[r²SCAN+rVV10 and r²SCAN] orthorhombic Cd₂ZnSe₂S in No. 36 (remark: signs depend on the cell's orientation): piezoelectric charge constant (d15) = 9.2 pC/N, piezoelectric charge constant (d24) = 9.0 pC/N, piezoelectric charge constant (d31) = 3.3 pC/N, piezoelectric charge constant (d32) = 3.6 pC/N, piezoelectric charge constant (d33) = -7.1 pC/N
[r²SCAN] rhombohedral Zr₂FeNiSb₂ in No. 160 (remark: signs depend on the cell's orientation): piezoelectric charge constant (d15) = 3.1 pC/N, piezoelectric charge constant (d22) = 3.2 pC/N, piezoelectric charge constant (d31) = 1.1 pC/N, piezoelectric charge constant (d33) = -1.2 pC/N
[r²SCAN+rVV10 and r²SCAN] 3R-MoSeS in R3m (remark: signs depend on the cell's orientation): piezoelectric charge constant (d15) = -3.6 pC/N, piezoelectric charge constant (d22) = -3.5 pC/N, piezoelectric charge constant (d31) = 0.1 pC/N, piezoelectric charge constant (d33) = -4.2 pC/N
[r²SCAN+U and HSE06] triclinic Al₉CrO₁₂(BO₃)₂ in No. 1 (remark: signs depend on the cell's orientation): piezoelectric charge constant (d21) = 0.0 pC/N, piezoelectric charge constant (d22) = -0.9 pC/N, piezoelectric charge constant (d23) = 0.9 pC/N, piezoelectric charge constant (d24) = -0.1 pC/N, piezoelectric charge constant (d25) = -0.1 pC/N, piezoelectric charge constant (d26) = 0.0 pC/N
[r²SCAN+U and HSE06] triclinic BaLaBiNiO₆ in No. 1 (remark: signs depend on the cell's orientation): piezoelectric charge constant (d21) = -0.2 pC/N, piezoelectric charge constant (d22) = 3.5 pC/N, piezoelectric charge constant (d23) = -0.7 pC/N, piezoelectric charge constant (d24) = -0.8 pC/N, piezoelectric charge constant (d25) = 1.4 pC/N, piezoelectric charge constant (d26) = -4.4 pC/N
[r²SCAN] cubic ZrPdSn in No. 216 (remark: signs depend on the cell's orientation): piezoelectric charge constant (d14) = 1.6 pC/N
[r²SCAN+U and PBEsol+U] rhombohedral MgCo₂F₆ in No. 146 (remark: signs depend on the cell's orientation): piezoelectric charge constant (d11) = 0.1 pC/N, piezoelectric charge constant (d14) = 2.6 pC/N, piezoelectric charge constant (d15) = 1.6 pC/N, piezoelectric charge constant (d22) = 0.7 pC/N, piezoelectric charge constant (d31) = 0.3 pC/N, piezoelectric charge constant (d33) = -0.5 pC/N
[r²SCAN] MgAl2GeN4 in I-42m (remark: signs depend on the cell's orientation): piezoelectric charge constant (d14) = -2.9 pC/N, piezoelectric charge constant (d36) = -4.3 pC/N
[r²SCAN] rhombohedral K₂Ca₂(CO₃)₃ in No. 146 (remark: signs depend on the cell's orientation): piezoelectric charge constant (d11) = -15.1 pC/N, piezoelectric charge constant (d14) = -5.2 pC/N, piezoelectric charge constant (d15) = 1.6 pC/N, piezoelectric charge constant (d22) = -3.8 pC/N, piezoelectric charge constant (d31) = 0.6 pC/N, piezoelectric charge constant (d33) = -1.7 pC/N
[r²SCAN+rVV10 and r²SCAN] AgCdAlTe3 in Cm (remark: signs depend on the cell's orientation): piezoelectric charge constant (d11) = 3.7 pC/N, piezoelectric charge constant (d12) = -1.8 pC/N, piezoelectric charge constant (d13) = -1.6 pC/N, piezoelectric charge constant (d15) = -1.8 pC/N, piezoelectric charge constant (d24) = -1.1 pC/N, piezoelectric charge constant (d26) = -4.4 pC/N
[r²SCAN] orthorhombic PN₂H in No. 19 (remark: signs depend on the cell's orientation): piezoelectric charge constant (d14) = 5.3 pC/N, piezoelectric charge constant (d25) = 0.7 pC/N, piezoelectric charge constant (d36) = -0.9 pC/N
[r²SCAN] hexagonal BaSn₃O₄ in No. 190 (remark: signs depend on the cell's orientation): piezoelectric charge constant (d11) = -7.6 pC/N
[r²SCAN] monoclinic BaGaAlO₄ in No. 5 (remark: signs depend on the cell's orientation): piezoelectric charge constant (d14) = -4.5 pC/N, piezoelectric charge constant (d16) = -15.3 pC/N, piezoelectric charge constant (d21) = 1.8 pC/N, piezoelectric charge constant (d22) = -10.2 pC/N, piezoelectric charge constant (d23) = 2.3 pC/N, piezoelectric charge constant (d25) = -7.0 pC/N
[r²SCAN+rVV10 and r²SCAN] orthorhombic Au₂O(SeO₃)₂ in No. 32 (remark: signs depend on the cell's orientation): piezoelectric charge constant (d15) = -18.0 pC/N, piezoelectric charge constant (d24) = -18.2 pC/N, piezoelectric charge constant (d31) = 0.4 pC/N, piezoelectric charge constant (d32) = 2.6 pC/N, piezoelectric charge constant (d33) = -11.2 pC/N
[r²SCAN+rVV10 and r²SCAN] rhombohedral CdInPSe in No. 160 (remark: signs depend on the cell's orientation): piezoelectric charge constant (d15) = -2.1 pC/N, piezoelectric charge constant (d22) = -1.5 pC/N, piezoelectric charge constant (d31) = -1.3 pC/N, piezoelectric charge constant (d33) = 2.5 pC/N
[r²SCAN+rVV10 and r²SCAN] γ-GaSe in R3m (remark: signs depend on the cell's orientation): piezoelectric charge constant (d15) = 2.1 pC/N, piezoelectric charge constant (d22) = -2.0 pC/N, piezoelectric charge constant (d31) = 0.0 pC/N, piezoelectric charge constant (d33) = 0.8 pC/N
[r²SCAN+rVV10 and r²SCAN] monoclinic Ag₂In₂TeS₃ in No. 5 (remark: signs depend on the cell's orientation): piezoelectric charge constant (d14) = 1.0 pC/N, piezoelectric charge constant (d16) = -11.7 pC/N, piezoelectric charge constant (d21) = -6.8 pC/N, piezoelectric charge constant (d22) = -1.9 pC/N, piezoelectric charge constant (d23) = 7.0 pC/N, piezoelectric charge constant (d25) = 6.0 pC/N
[r²SCAN+U and PBEsol+U] trigonal SrFeIrO₆ in No. 149 (remark: signs depend on the cell's orientation): piezoelectric charge constant (d14) = -17.3 pC/N, piezoelectric charge constant (d22) = -5.9 pC/N
[r²SCAN] Na5Ho4Si4O16F in I-4 (remark: signs depend on the cell's orientation): piezoelectric charge constant (d14) = -1.1 pC/N, piezoelectric charge constant (d15) = -0.2 pC/N, piezoelectric charge constant (d31) = -3.2 pC/N, piezoelectric charge constant (d36) = -3.1 pC/N
[r²SCAN] α-CuAlCl₄ (remark: signs depend on the cell's orientation): piezoelectric charge constant (d14) = 6.5 pC/N, piezoelectric charge constant (d36) = 14.0 pC/N
[r²SCAN+U and HSE06] orthorhombic La₃MnO₆ in No. 36 (remark: signs depend on the cell's orientation): piezoelectric charge constant (d15) = -0.7 pC/N, piezoelectric charge constant (d24) = 0.1 pC/N, piezoelectric charge constant (d31) = 0.2 pC/N, piezoelectric charge constant (d32) = -2.4 pC/N, piezoelectric charge constant (d33) = -0.3 pC/N
[r²SCAN] tetragonal CaCuRhF₆ in No. 102 (remark: signs depend on the cell's orientation): piezoelectric charge constant (d15) = 17.2 pC/N, piezoelectric charge constant (d31) = 1.9 pC/N, piezoelectric charge constant (d33) = -4.2 pC/N
[r²SCAN] rhombohedral ScInSeS in No. 160 (remark: signs depend on the cell's orientation): piezoelectric charge constant (d15) = 52.8 pC/N, piezoelectric charge constant (d22) = -1.7 pC/N, piezoelectric charge constant (d31) = 9.9 pC/N, piezoelectric charge constant (d33) = 68.8 pC/N
[r²SCAN] MgGeP2 in P-4m2 (remark: signs depend on the cell's orientation): piezoelectric charge constant (d15) = -1.9 pC/N, piezoelectric charge constant (d31) = -0.9 pC/N